Calculated properties

an extra Sr atom in hydrogenated amorphous silicon nitride (SiN:H) with 20% H, charge 0, mean over cells
functional: HSE06 on r2SCAN geometries
remark: not checked against measurements; the glass is a bond-switching model; a lower path may be missing; the guest binds to a flaw of the glass in some cells
ΔE‡ for 10 Å migration from the lowest-energy site: 3.21 eV

the reaction Rh(cod)(Cp)* → Rh(cyclo[CCHCHCHCH])(cod)* + H* on Rh(211) precovered with 7.9 NH per nm², 1.78 nm² cell, cod: 1,5-cyclooctadiene
functional: harmonic transition-state theory on rev-vdW-DF2
remark: this method missed its lab check on clean surfaces' barriers; may be too fast, as any rise to the separated fragments isn't counted
log10(kf/s⁻¹) at 200 °C: 3.6
log10(kf/s⁻¹) at 300 °C: 5.2
log10(kf/s⁻¹) at 400 °C: 6.3
log10 of the reactive sticking coefficient at 300 °C, neglecting site blocking by the layer: -4.3

B-Nb2O5 (space group #15), tungsten interstitial
functional: G0W0 from r2SCAN + r2SCAN relaxation energies
remark: a lower state may be missing; spin-orbit coupling matters here, and is left out; less sure for a partly filled d or f shell; the host's gap is unsure; not converged with the cell's size; not checked against measurements
(2+/0) level relative to the valence band maximum: 3.34 eV

O vacancy with added 2 H near the interface of SiO2 on Si(001) (model 3), 0.3 Å from interface 1 on the Si side
functional: HSE06
remark: one site in one model
total spin magnetisation in charge state +2: 0.00 Bohr magnetons

In-Zn-O in the amorphous phase (In:Zn at. ratio 1:2), Zn atom (bonded to 5 O at 1.99 to 2.18 Å), melt-quench model no. 5, without defects
functional: r2SCAN
remark: such values missed their lab check; a learned potential made the glass
⁶⁷Zn quadrupolar coupling constant C_Q: 14.2 MHz
asymmetry ηQ of the quadrupole coupling tensor: 0.24

HfC (space group #225), scandium diffusion by exchange with a vacancy, replacing hafnium, with a hafnium-site vacancy as its partner
functional: r2SCAN
remark: not checked against measurements
solute–vacancy binding enthalpy at 0 K (positive when the pair is bound): 0.57 eV

gas-phase dissociative ionization e⁻ + Co(CO)2(NO)(SMe2) → Co(CO)2(NO) + Me2S⁺ + 2 e⁻
functional: r2SCAN-D4//ωB97X-D3(BJ)
remark: not checked against measurements
thermodynamic threshold (T = 0 K): 9.77 eV

the aqueous conversion of [Te(C3H3O4)(OH)3] (seesaw, singlet, ligand bound by 1 carboxyl O, protonated at carboxyl O) to [Te(C3H3O4)(OH)3(H2O)] (square pyramidal, singlet, ligand bound by 1 carboxyl O, protonated at carboxyl O), balanced by liquid water; ligand, in any protonation state: malonate
functional: PBE0-D3(BJ)/SMD//B3LYP-D4 with no outer waters
remark: not checked against measurements
standard Gibbs energy change at 25 °C: 20.1 kJ mol⁻¹

[Ce(C3H5O3)(H2O)7]2+ (solvent: water), tricapped trigonal prismatic, doublet, ligand bound by 1 alcohol OH and 1 carboxyl O, protonated at coordinated alcohol O; ligand, in any protonation state: L-lactate
functional: B3LYP-D4/C-PCM with 12 explicit outer waters
mean coordination bond length ⟨Ce–O(carboxyl)⟩: 2.474 Å
mean bond length from Ce to the ligand's alcohol OH: 2.541 Å
average Ce–Ow bond distance: 2.634 Å
number of hydrogen bonds accepted from the solute by outer-shell water molecules: 13
number of HOH···solute hydrogen bonds from the outer waters: 5

complex of one oxygen vacancy and 2 hydrogen atoms near the interface of Si4O5N2 on Si(001), a-Si4O5N2 side of interface 1, d = 0.3 Å
functional: HSE06
remark: one site in one model; one charge is only metastable; its depth differs with its charge; this method missed its lab check
(+1/0) charge transition level above the Si VBM: -0.85 eV

H abstraction from N2H4* forming NH2NH* and H* on Ru(10-15) functionalized with 1.8 acac per nm², 1.69 nm² cell, acac: acetylacetonate
functional: optB88-vdW//rev-vdW-DF2
remark: not checked against measurements
reaction energy at infinite separation of the adsorbed species: -0.06 eV

substitutional Zr at a lattice site 4.0 Å below the ferromagnetic Co(0001) surface
functional: RPBE on rescaled rev-vdW-DF2 geometries
remark: the same calculation in rev-vdW-DF2 missed its lab check on pure metals
E_sub (Zr from Zr(s), Co to FM Co(s)): 0.33 eV

Ag atom dissolved interstitially in amorphous Ta2O5, averaged over the lowest-energy site in each cell
functional: r2SCAN+rVV10 on r2SCAN geometries
remark: not checked against measurements; a learned potential made the glass; charge or spin leaves the guest in some cells; a charge between them is left out, as it didn't stay on the guest
(1+/1-) level relative to the valence band maximum: 3.49 eV

ZrHfO4 (space group #7), defect pair of a carbon-for-oxygen substitution and an yttrium-for-zirconium substitution, polar orthorhombic phase, Hf and Zr in alternate (001) planes, charge 0, spin 1/2, on the O site with 2 Hf and 1 Zr at a mean 2.11 Å, about C1 symmetry, nucleus: Hf with 6 O at 2.09 to 2.38 Å and 1 C at 2.21 Å, 2.21 Å from the atom with the most spin
functional: PBEsol on HSE06 geometries
remark: this charge is never the stable one
Voronoi spin population of the atom: 0.070 electrons

YAG (Al5Y3O12) (space group #230), strontium-for-yttrium substitution
functional: DD-RSH-CAM
remark: a charge may not be stable; the carriers may be the host's own; the host's gap may be too wide; this method missed its lab check
(1+/0) level relative to the valence band maximum: 2.05 eV
(1+/0) level's depth below the conduction band minimum: 6.03 eV

cubic Y2O3 (space group #206), vanadium-for-yttrium substitution, charge -1, spin 3/2, on the Y site with 6 O at a mean 2.28 Å, about S6 symmetry, nucleus: Y with 6 O at 2.23 to 2.33 Å, 3.45 Å from the atom with the most spin, mean of 6 alike
functional: r2SCAN on HSE06 geometries
Voronoi spin population of the atom: 0.002 electrons

Pt(CH3)3Cp adsorbed on Si-terminated PtSi(011) (axes b < a < c) precovered with 3.8 N(CH3)2 per nm², surface cell area 1.58 nm²
functional: rev-vdW-DF2
remark: this method missed its lab check on clean surfaces
formation energy (against Pt(CH3)3Cp(g)): -0.51 eV

AlAs (F-43m) with O replacing 3.12% of the As atoms (6.8×10²⁰ cm⁻³), neutral dopants in a periodic supercell, lattice constants fixed at the undoped r2SCAN values, 3m site symmetry, without SOC
functional: TASK on r2SCAN geometries
remark: not checked against measurements; other states lie between the host-like edges
theoretical bandgap shift upon doping, measured between the host-like band edges: 0.085 eV

0.25 ML O(fcc)/Ir(111)-(2×2), F atom (bonded to C; one of 2 alike) of intact adsorbed CF3, adsorbed at a surface density of 0.98 × 10¹⁴ per cm²
functional: r2SCAN+rVV10
remark: a bond of the surface opens
fluorine–carbon bond length: 1.32 Å
z coordinate relative to the highest non-hydrogen atom of the slab without adsorbate: 2.8 Å

amorphous GeS2, reaction S-S + CH3OH → S-OCH3 + H-S of one molecule with one S-S bond, at one 2.05 Å bond picked as typical, with the attacked S bonded to 1 S and 1 Ge, and the leaving S to 1 S and 1 Ge at an angle of 93° to the bond
functional: r2SCAN+rVV10
remark: this method missed its lab check on reaction energies; a learned potential made the glass
energy of reaction from the separated gas molecule and glass, negative when energetically favored: 0.75 eV

GaAs, defect pair of a boron-for-gallium substitution and a tin-for-gallium substitution, charge +1, Cs symmetry, local vibrational mode: the 3rd highest of 3
functional: r2SCAN
Δω_harm (¹¹B→¹⁰B at defect B): 22.1 cm^-1

In-Ga-O in the amorphous phase (In:Ga at. ratio 1:2), O atom (neighbours Ga at 1.81 Å (which has 4 O), In at 2.05 Å (5 O), In at 2.22 Å (7 O)), undefected host, quenched structure no. 6, broadening width 1 eV, energies corrected to reproduce the experimental peak in ZnO
functional: r2SCAN with a full core hole
remark: not checked against measurements; a learned potential made the glass
cross section at the 1st of 4 maxima in the O K-edge NEXAFS spectrum: 0.98 Mb
σ_peak (O K-edge, 2nd of 4 peaks): 0.66 Mb
oxygen K-edge X-ray absorption cross section at peak 3 of 4: 0.83 Mb
O K-edge XAS intensity at the top of peak 4 of 4 (as a cross section): 0.37 Mb

gaseous Mg2(NiPr2)2(tBu)2, from the crystal with space group P21/c, 4 formula units per primitive cell
functional: rev-vdW-DF2
dipole moment: 0.77 D
mean distance between bonded magnesium and carbon atoms: 2.155 Å
mean distance between bonded magnesium and nitrogen atoms: 2.115 Å
mean d(Mg···Mg), bridged: 2.908 Å

β-Ga2O3 (C2/m) with Mn on 4.17% of the Ga sites (1.6×10²¹ cm⁻³), periodic array of neutral dopants, site beside 6 O, at the undoped r2SCAN lattice, site symmetry m, no spin-orbit coupling
functional: TASK on r2SCAN geometries
remark: not checked against measurements; another form is close in energy, and other methods may prefer it
mean energy of the third-lowest minority-spin Mn d level in the conduction band (above the valence band edge): 6.53 eV
bottom of the third-lowest minority-spin Mn d level in the conduction band (above the valence band edge): 6.34 eV
top of the third-lowest minority-spin Mn d level in the conduction band (above the valence band edge): 6.74 eV
filling of the third-lowest minority-spin Mn d level in the conduction band: 0.0 %
share on Mn of the third-lowest minority-spin Mn d level in the conduction band: 64 %

PtF3 adsorbed on Pt(111)
functional: r2SCAN+rVV10//rev-vdW-DF2
remark: the same calculation in rev-vdW-DF2 missed its lab check on binding energies
harmonic ΔG_ads at 200 °C, 10 Pa: -2.58 eV
harmonic ΔG_ads at 300 °C, 10 Pa: -2.29 eV
harmonic ΔG_ads at 400 °C, 10 Pa: -2.01 eV

hydroxylated α-cristobalite SiO2(101) (single silanols, 4.9 OH/nm²), surface O atom (bonded to H and Si, and to Zn of the adsorbate; donating an H bond to O; level with the adsorbate-free surface's top heavy atom) beside the adsorbed product of the step O-ZnMe* + O3 → O-Zn(OOOMe)* (earlier: ZnMe2 binds at O-H and loses Me as CH4), adsorbed at a surface density of 0.61 × 10¹⁴ per cm²
functional: r2SCAN ΔSCF on r2SCAN+rVV10 geometries
remark: its lab check passed, but had no case like this; the product may have lower forms
O 1s core ionization energy (relative to the vacuum level of the surface with no adsorbate, calibrated using one experimental peak): 539.40 eV
O 1s binding energy shift relative to the substrate peak: 1.43 eV
initial-state contribution to the O 1s core-level shift relative to the substrate peak: 1.21 eV
final-state contribution to the O 1s core-level shift relative to the substrate peak: 0.22 eV

monoclinic HfO2 (space group P21/c), N on O's site next to Zr on Hf's site, charge 0, spin 1/2, on the O site with 3 Hf at a mean 2.08 Å, about C1 symmetry, nucleus: Hf with 6 O at 2.06 to 2.26 Å and 1 N at 2.11 Å, 2.11 Å from the atom with the most spin
functional: HSE06
remark: this charge is never the stable one; the isotropic part lacks core polarization
hafnium-177 hyperfine interaction tensor eigenvalue closest to zero: -19.1 MHz
intermediate-magnitude principal value of the ¹⁷⁷Hf hyperfine tensor: -23.5 MHz
principal component of A(¹⁷⁷Hf) with the largest absolute value: -24.6 MHz

Bi at the Σ13 (431)[-111] symmetric tilt grain boundary in fcc Cu, substituting for Cu 1.3 Å from the boundary plane, one solute atom per 0.98 nm²
functional: r2SCAN
remark: this method missed its lab check
solute segregation energy, referenced to a substitutional site in bulk Cu (negative values favour segregation): -0.96 eV

hexagonal ZnO (P63mc) with Hf substituting for 6.25% of the Zn atoms (2.6×10²¹ cm⁻³), neutral dopants in a periodic supercell, lattice constants fixed at the undoped r2SCAN values, 3m site symmetry, without SOC
functional: TASK on r2SCAN geometries
remark: the same calculation in HSE06 missed its lab check; another form is close in energy, and other methods may prefer it
Burstein–Moss shift ΔEBM (undoped host, rigid bands, same electron concentration): 2.733 eV
optical effective mass of the undoped host in the rigid-band approximation at the same electron concentration: 0.668 mₑ
unscreened intraband plasma energy ħω_p of the dopant-free host with the Fermi level rigidly shifted to the same electron density: 3.31 eV

adsorbed Rh monomer on ML 1T-PtSe2
functional: PBEsol
remark: the same calculation in r2SCAN+rVV10 missed its lab check on barriers
Ea for hopping along the fast-diffusion direction: 0.560 eV

cubic BN (F-43m) with C on 6.25% of the N sites (5.3×10²¹ cm⁻³), periodic array of neutral dopants, at the undoped r2SCAN lattice, no spin-orbit coupling
functional: r2SCAN
remark: not checked against measurements
Fermi energy measured down from the top of the valence band in the dopant-free host with as many holes and a uniform neutralizing background: 0.501 eV

zero-bias MIM junction of FE Hf0.5Zr0.5O2(001) (Pca2_1) with Mo(110) on both sides, 8 cation planes thick, ordered alloy, bcc Mo strained to fit the film, abrupt single-domain model, polarization counted from cubic fluorite, with 1/2 O added and 1/2 H added for each outermost cation at its top interface, polarized away from the top interface
functional: LDA on r2SCAN+rVV10 geometries
remark: not checked against measurements
out-of-plane electric field E_film (negative if opposed to the polarization P): -1.3 MV/cm